{"compound": "InGaZnO₄ with an amorphous structure", "system": "O atom (bonded to 3 In and 1 Ga; to 3 In without the defect; 2.75 Å from the defect) at an O vacancy holding one H (charge -1; as H on metal; the missing O was bonded to 2 In and 1 Ga; nearest metals Ga at 2.1 Å, Ga at 2.3 Å, In at 2.6 Å, In at 2.8 Å and In at 3.5 Å)", "method": "HSE06 on r2SCAN geometries", "remark": "such values missed their lab check; a learned potential made the glass; it may ionize in a larger cell; metals trap two of the electrons, and in HSE06 such forms are almost never as stable as charge +1", "quadrupole coupling C_Q of ¹⁷O [MHz]": 1.05}